Task: estimate the r²SCAN result for ordered Cs0.5K0.25Rb0.25AuSe (Imm2, orthorhombic) (+2% uniaxial strain along [100]).
Answer: maximum distance from Se to its first-shell neighbors 2.440 Å and avg. transverse strain εT -0.092 %

Task: estimate the r2SCAN+rVV10 result for orthorhombic GeSe (-1.5% biaxial strain in the (001) plane).
Answer: maximum distance from Se to its first-shell neighbors 2.563 Å and lattice strain perpendicular to the (001) planes 1.901 %